With r2SCAN+rVV10, we obtain for an N atom (in C2H6N; bonded to 2 C, and to 2 Zn of the surface) of the adsorbed product of the step Sn(NMe2)4 → Sn(NMe2)3* + NMe2* on clean wurtzite ZnO(10-10) (coverage 0.75 × 10¹⁴ cm⁻²) (remark: the product may have lower forms) a shortest bond length N-C of 1.46 Å, a longest bond length N-C of 1.47 Å, a shortest bond length N-Zn (to the surface) of 2.06 Å, a longest bond length N-Zn (to the surface) of 2.07 Å and a height above the adsorbate-free surface's top heavy atom of 1.6 Å.
Calculations on the band of the Hf-O stretch of O bonded to two Hf (one mode per cell) at the reacting site after the step O-H* + O-HfCl3* → (O)2HfCl2* + HCl (earlier: HfCl4 binds at O-H and loses Cl as HCl) on hydroxylated (-111) face of monoclinic-phase HfO₂ with singly coordinated OH at 2.3 nm⁻² and bridging OH at 2.3 nm⁻² (cell covering 1.3 square nanometres) with rev-vdW-DF2 (remark: not checked against measurements; the product may have lower forms; less sure, as it couples to atoms that were held) yield an infrared intensity (per cell, field normal to the surface) of 19 km/mol.
Calculations on Si dangling-bond defect backed by Ge, O and Si, one each, near the interface of HfO₂/SiO₂ on Si₀.₅Ge₀.₅(001) strained to Si (0.4 Å into the Si0.5Ge0.5 from interface 4, the lower (001) face of Si0.5Ge0.5 against SiO2, total charge 0, reaction: among the atoms of Si• + HF, a step that breaks Hf-F and forms Si-F) with HSE06 + transition-state theory with a kT/h prefactor (remark: one path at one site in one model; a more direct path may be much lower; the products have a lower arrangement; not checked against measurements) yield a log10 of the reverse rate per second (at 125 °C) of 3.0 and a log10 of the reverse rate per second (at 400 °C) of 7.3.
Calculations on an O vacancy holding one H in amorphous In-Si oxide (In:Si = 5:1) (mean over 5 sites with 2 In + 1 Si around the site, Fermi level at the conduction band minimum, against ½O2 and ½H2) with HSE06 (remark: a learned potential made the glass; not checked against measurements; some of its traps are shallow in r2SCAN, and may ionise in a larger cell; at some sites another trap is over 1 eV lower) yield a formation energy (charge -1) of 5.42 eV.
Calculations on an O atom (bonded to 3 Ga; 3.59 Å from the defect) at interstitial H (charge -1; as a hydroxyl; nearest metals Ga at 2.4 Å, Zn at 2.6 Å, In at 3.0 Å, Ga at 3.1 Å and Ga at 3.5 Å) in amorphous In-Ga-Zn oxide (In:Ga:Zn = 1:2:1) with LAK on r2SCAN geometries (remark: such values missed their lab check; a learned potential made the glass; it may ionize in a larger cell; metals trap two of the electrons, and in HSE06 such forms are almost never as stable as charge +1) yield a quadrupole coupling C_Q of ¹⁷O of 4.05 MHz.
With r2SCAN-D4/SMD//B3LYP-D4, we obtain for acid hydrolysis of the Si-O bond of Si(CH₂CH₂CF₃)(OH)₂-OSiH₃ by H₃O⁺ in water (cluster model of a low-k film or silane monolayer) (extra explicit waters: 3, etchant: 1 M, mechanism: associative) (remark: this method missed its lab check; probably too high, as the hydronium must stay beside the bond) a Gibbs energy barrier at 25 °C (largest rise from the reactants or any minimum reached first) of 92.0 kJ/mol and a log10 of the Eyring rate per bond in s⁻¹ (25 °C, 1 mol/L of etchant) of -3.3.
With PBE0-D3(BJ) on r2SCAN+rVV10 geometries, we obtain for the reaction Si-O + HCl → Si-Cl + H-O of one molecule with one Si-O bond in borophosphosilicate glass with three B and two P to 14 Si (modelled as Si28B6P4O75) (at the bond with the lowest transition state found) (remark: barely checked against measurements; the glass is a bond-switching model; probably about 0.2 eV too low, to judge by coupled cluster on molecules; a higher saddle may lie on the way) an activation barrier (from the molecule's lowest state beside the bond) of 1.37 eV.
With optB88-vdW//rev-vdW-DF2, we obtain for the reaction Ru(acac)(CO)* → Ru(CO)* + acac* on Al/Ru-terminated RuAl(110) (acac: acetylacetonate) (remark: this method puts whole depositions too far uphill) a reaction energy (each species adsorbed separately) of 0.42 eV.